Computed values

When a shorted capacitor of polar (Pca21) Hf0.5Zr0.5O2 (001) between Mo(110) electrodes (6 cation planes thick, ordered alloy, bcc Mo strained to fit the film, abrupt single-domain model, polarization counted from cubic fluorite) is calculated with LDA on r²SCAN+rVV10 geometries (remark: not checked against measurements; the film is so thin that its interfaces distort its middle), the out-of-plane electric field E_z inside the film (negative if antiparallel to P) is -1.1 MV/cm.
When a W(110)/m-Hf0.5Zr0.5O2(001) (P21/c)/W(110) capacitor under short-circuit boundary conditions (8 cation planes thick, ordered alloy, clamped to the polar phase's lattice, twofold axis a along the polar phase's long axis, bcc W strained to fit the film, abrupt single-domain model) is calculated with PBEsol on r²SCAN+rVV10 geometries (remark: not checked against measurements), the absolute value of the out-of-plane field E_z in the film is 0.0 MV/cm.
We ran RPBE on r²SCAN+rVV10 geometries on a shorted capacitor of polar (Pca21) Hf0.5Zr0.5O2 (111) between Ir(111) electrodes (6 cation planes thick, ordered alloy, fcc Ir strained to fit the film, abrupt single-domain model, polarization counted from cubic fluorite) (remark: not checked against measurements) and found that its out-of-plane electric field E_z inside the film (negative if antiparallel to P) is 0.9 MV/cm.
When tetragonal (P4mm) BaTiO3(001) sandwiched between SrO-terminated SrRuO3(001) electrodes under short-circuit conditions (17-cation-layer film, TiO2 termination, biaxial epitaxial strain of -2%, SrRuO3 (cubic perovskite) strained to the film lattice, abrupt monodomain model) is calculated with RPBE on r²SCAN+rVV10 geometries (remark: not checked against measurements; sensitive to spin; a band edge is near the Fermi level in r2SCAN+rVV10, so carriers may spill into the film), the out-of-plane electric field E_z inside the film (negative if antiparallel to P) is -3.4 MV/cm.
We ran r²SCAN+rVV10 on a tetragonal BaTiO3(001) thin film (space group P4mm) with iridium (001) top and bottom electrodes shorted together (16 cation planes thick, ending in TiO2 below and BaO above, fcc Ir strained to fit the film, abrupt single-domain model, polarized toward the top interface) (remark: not checked against measurements) and found that its out-of-plane electric field E_z inside the film (negative if antiparallel to P) is 1.8 MV/cm.
We ran RPBE on r²SCAN+rVV10 geometries on a shorted HfO2-based FeCAP (Pca21 phase, (111) orientation) with NiSi2(111) electrodes terminated by silicon (idealized single-domain stack with sharp interfaces, film of 6 cation planes, its in-plane lattice imposed on NiSi2 (CaF2 prototype), polarization taken as the change from cubic fluorite) (remark: not checked against measurements; the electrode is strained by up to 6.5%) and found that its out-of-plane electric field E_z inside the film (negative if antiparallel to P) is 3.0 MV/cm.
When (0001)-oriented wurtzite AlN between short-circuited nitrogen-terminated HfN(111) electrodes (t_FE = 8 cation layers, HfN (rock salt) strained to the FE, abrupt interfaces, single domain) is calculated with self-consistent HSE06 on r²SCAN+rVV10 geometries (remark: not checked against measurements; a hybrid is unreliable in the metal), the out-of-plane electric field E_z inside the film (negative if antiparallel to P) is 9.6 MV/cm.
When (0001)-oriented wurtzite AlN between short-circuited titanium-terminated TiN(111) electrodes (t_FE = 16 cation layers, TiN (rock salt) strained to the FE, abrupt interfaces, single domain) is calculated with TASK on r²SCAN+rVV10 geometries (remark: not checked against measurements; sensitive to spin), the out-of-plane electric field E_z inside the film (negative if antiparallel to P) is 1.4 MV/cm.
When a shorted capacitor of tetragonal (P4mm) PbTiO3 (001) between Ir(001) electrodes (17 cation planes thick, ending in PbO, fcc Ir strained to fit the film, abrupt single-domain model) is calculated with TASK on r²SCAN+rVV10 geometries (remark: not checked against measurements), the out-of-plane electric field E_z inside the film (negative if antiparallel to P) is 0.5 MV/cm.
When (0001)-oriented wurtzite Al0.67Sc0.33N between short-circuited nitrogen-terminated NbN(111) electrodes (film thickness 8 cation planes, less abundant cation ordered in zigzag chains, rock-salt-structured NbN strained in-plane to match the film, atomically sharp interfaces, single-domain state) is calculated with self-consistent HSE06 on r²SCAN+rVV10 geometries (remark: not checked against measurements; the electrode is strained by up to 5.0%; an electrode reconstructed; a hybrid is unreliable in the metal), the out-of-plane electric field E_z inside the film (negative if antiparallel to P) is -0.3 MV/cm.
When tetragonal (P4mm) PbTiO3(001) sandwiched between SrO-terminated SrRuO3(001) electrodes under short-circuit conditions (17 cation planes thick, ending in TiO2, cubic perovskite SrRuO3 strained to fit the film, abrupt single-domain model, with Zr in place of all the outermost cations at its top interface, polarized toward the top interface) is calculated with LDA on r²SCAN+rVV10 geometries (remark: not checked against measurements; sensitive to spin; a band edge is near the Fermi level in r2SCAN+rVV10, so carriers may spill into the film), the out-of-plane electric field E_z inside the film (negative if antiparallel to P) is -4.3 MV/cm.
When a short-circuited Pt(111)/wurtzite AlN(0001)/Pt(111) capacitor (thickness = 10 cation planes, misfit strain applied to the fcc Pt electrodes, abrupt interfaces and a single domain assumed) is calculated with PBEsol on r²SCAN+rVV10 geometries (remark: not checked against measurements; an electrode reconstructed), the out-of-plane electric field E_z inside the film (negative if antiparallel to P) is 0.1 MV/cm.
We ran PBEsol on r²SCAN+rVV10 geometries on a shorted capacitor of tetragonal (P4mm) PbTiO3 (001) between Pt(001) electrodes (17 cation planes thick, ending in PbO, fcc Pt strained to fit the film, single domain, with Ba in place of all the outermost cations at its top interface, polarized away from the top interface) (remark: not checked against measurements; an interface reacted) and found that its out-of-plane electric field E_z inside the film (negative if antiparallel to P) is -1.5 MV/cm.
We ran LDA on r²SCAN+rVV10 geometries on a shorted capacitor of tetragonal (P4mm) KNbO3 (001) between TiN(001) electrodes (17 cation planes thick, ending in NbO2, rock-salt TiN strained to fit the film, abrupt single-domain model) (remark: not checked against measurements; the electrode is strained by up to 6.0%; sensitive to the k-mesh; carriers spilled into the film in r2SCAN+rVV10, so barriers and fields reflect a pinned band edge, not the interface) and found that its out-of-plane electric field E_z inside the film (negative if antiparallel to P) is -0.1 MV/cm.
We ran TASK on r²SCAN+rVV10 geometries on a shorted capacitor of polar (Pca21) Hf0.5Zr0.5O2 (111) between Ru(0001) electrodes (6 cation planes thick, ordered alloy, hcp Ru strained to fit the film, abrupt single-domain model, polarization counted from cubic fluorite, with Ta in place of all the outermost cations and 1/2 O added for each outermost cation at its top interface, polarized toward the top interface) (remark: not checked against measurements; the film became distorted at an interface) and found that its out-of-plane electric field E_z inside the film (negative if antiparallel to P) is -3.7 MV/cm.
When an MFM capacitor at V = 0 (film: Pca21 HfO2 (001), both electrodes: Ag (111)) (film: 8 cation layers, single domain, electrodes: FCC Ag strained to film, interfaces: abrupt, polarization reference: cubic fluorite) is calculated with LDA on r²SCAN+rVV10 geometries (remark: not checked against measurements), the out-of-plane electric field E_z inside the film (negative if antiparallel to P) is -2.3 MV/cm.